DFT results

r2SCAN+rVV10 predicts that amorphous Si65Al18Ti17 oxide (remark: a learned potential made the glass) has a gravimetric density of 2.563 g/cm³, an elastic modulus of 76.319 GPa, an average coordination number of the cations of 4.153, an avg. bond length of 1.686 angstrom and a formation energy of -3.040 eV atom⁻¹.
r²SCAN gives an interstitial fluorine atom (Fᵢ) in a-Si₄₀N₄₀O₂₀ (mean over sites, Fermi level at the valence band's top, against F2 molecules) (remark: the same calculation in HSE06 failed its lab check in oxides; a learned potential made the glass) a formation energy E^f[X^q] at q = 0 of -2.39 eV and a formation energy E^f[X^q] at q = -1 of -1.96 eV.
r2SCAN+rVV10 gives amorphous 42.6Al₂O₃–27.9HfO₂–12.4La₂O₃–17.1TiO₂ (mol%) (remark: a learned potential made the glass) an electronic dielectric constant of 3.63 and a total static dielectric constant of 15.1.
r2SCAN+rVV10 predicts that amorphous Sn71Ga29 oxide (remark: a learned potential made the glass) has a gravimetric density of 6.227 g/cm³, an elastic modulus of 126.691 GPa, an average coordination number of the cations of 5.562, an avg. bond length of 2.031 angstrom and a formation energy of -1.793 eV atom⁻¹.